BaAu3Sn4 (P4/mmm) | r2SCAN, from the optical spectrum | plasma energy of the free electrons 4.90 eV
Ca3Ni4As4 (Immm) | r2SCAN, from the optical spectrum | plasma energy of the free electrons 2.98 eV
Pr2AgSi3 (P6/mmm) | r2SCAN, from the optical spectrum | plasma energy of the free electrons 2.77 eV
Cu6Au5Si (Immm) | r2SCAN, from the optical spectrum | plasma energy of the free electrons 6.12 eV
CrTiTe4 (C2/m) | r2SCAN, from the optical spectrum | plasma energy of the free electrons 3.02 eV
B20 iron germanide | r2SCAN, from the optical spectrum | plasma energy of the free electrons 1.53 eV
Hf4N3 (R3m) | r2SCAN, from the optical spectrum | plasma energy of the free electrons 2.23 eV
ScHf2N3 (P-3m1) | r2SCAN, from the optical spectrum | plasma energy of the free electrons 7.09 eV
HfSeI (P4_2/mmc) | r2SCAN, from the optical spectrum | plasma energy of the free electrons 2.88 eV
Li2CuSn (F-43m) | r2SCAN, from the optical spectrum | plasma energy of the free electrons 6.81 eV
Nb6Fe7 mu phase | r2SCAN, from the optical spectrum | plasma energy of the free electrons 2.36 eV
Hf2NbTc3 (P4/mmm) | r2SCAN+rVV10, from the optical spectrum | plasma energy of the free electrons 6.46 eV
Sc4Zn (I4/mmm), wavelength: 633, thickness: 10 | PBEsol, from the optical spectrum | plasma energy of the free electrons 2.77 eV
VMo2Re (Immm) | r2SCAN, from the optical spectrum | plasma energy of the free electrons 7.16 eV
Ba2Sn2Bi (Immm) | r2SCAN+rVV10, from the optical spectrum | plasma energy of the free electrons 3.42 eV
CdSbAs (R3m) | r2SCAN, from the optical spectrum | plasma energy of the free electrons 6.27 eV
Ti5InAl4 (P4/mmm) | r2SCAN, from the optical spectrum | plasma energy of the free electrons 4.22 eV
SrPtGe (P2_13) | r2SCAN, from the optical spectrum | plasma energy of the free electrons 2.73 eV
MnIr5 (P2/m) | r2SCAN, from the optical spectrum | plasma energy of the free electrons 5.64 eV
L12 CrPt3 (Pm-3m) | r2SCAN+rVV10, from the optical spectrum | plasma energy of the free electrons 6.38 eV
Sr6Nb7O21 (R-3) | r2SCAN+rVV10, from the optical spectrum | plasma energy of the free electrons 3.81 eV
Li2AgIn (F-43m) | r2SCAN, from the optical spectrum | plasma energy of the free electrons 7.53 eV
Ta5W (C2/m) | r2SCAN+rVV10, from the optical spectrum | plasma energy of the free electrons 7.24 eV
Co4Ni3 (R-3m) | r2SCAN+rVV10, from the optical spectrum | plasma energy of the free electrons 7.15 eV
HfTiIr (Imma) | r2SCAN, from the optical spectrum | plasma energy of the free electrons 3.59 eV
HfW7 (P4/mmm) | r2SCAN, from the optical spectrum | plasma energy of the free electrons 6.08 eV
La3Cr2N6 (I4/mmm) | r2SCAN, from the optical spectrum | plasma energy of the free electrons 2.68 eV
Y2In2Se (R-3m) | r2SCAN, from the optical spectrum | plasma energy of the free electrons 4.23 eV
YCo9Si2 (I4_1/amd) | r2SCAN, from the optical spectrum | plasma energy of the free electrons 2.49 eV
CaFe2Si2 (I4/mmm) | r2SCAN, from the optical spectrum | plasma energy of the free electrons 2.12 eV
Pd3Se2 (R32), wavelength: 550, thickness: 10 | r2SCAN+rVV10, from the optical spectrum | plasma energy of the free electrons 3.48 eV
CaBi2 (Cmcm) | r2SCAN+rVV10, from the optical spectrum | plasma energy of the free electrons 5.04 eV